Q: What does HSE06 give for CsH2N (P21/m, #11)?
A: The theoretical VBM–CBM gap is 3.43 eV.